Simulation summary

Within DFT-PBEsol, scandium replacing titanium (Sc(Ti)) in TiVFe2 intermetallic [P4/mmm] (25% Sc-doped, under +1% (001) epitaxial strain) (remark: doubtful) is found to have a density of states within about 0.4 eV of the Fermi level of 0.851 states/eV per atom and a spin polarisation near the Fermi level of 31.53 %.